Simulation summary

| formula | case | functional | remark | result |
|---|---|---|---|---|
| W replacing Hf near the interface of an amorphous HfO₂ layer on amorphous SiO₂ | 0.3 Å into the amorphous HfO2 from interface 2, at a site bonded to 7 O | HSE06 | one site in one model; not converged with the cell's size; this method missed its lab check; includes rebonding | vertical charge transition level above the VBM of amorphous HfO₂ (charge +1 → 0) 4.81 eV; relaxation energy after the vertical transition from charge +1 to 0 1.57 eV; vertical charge transition level above the VBM of amorphous HfO₂ (charge 0 → +1) 1.88 eV; relaxation energy after the vertical transition from charge 0 to +1 1.37 eV; ΔQ (+1/0) 15.5 amu^½ Å |
| V_O near the a-HfO₂/a-Al₂O₃ interface | 0.1 Å into the amorphous Al2O3 from interface 1, at a site bonded to 1 Al + 2 Hf | HSE06 | one site in one model; a metastable level; the glass itself may hold the carrier; this method missed its lab check | vertical charge transition level above the VBM of amorphous HfO₂ (charge 0 → -1) 5.64 eV; relaxation energy after the vertical transition from charge 0 to -1 0.75 eV; vertical charge transition level above the VBM of amorphous HfO₂ (charge -1 → 0) 3.80 eV; relaxation energy after the vertical transition from charge -1 to 0 1.08 eV; ΔQ (0/-1) 4.2 amu^½ Å |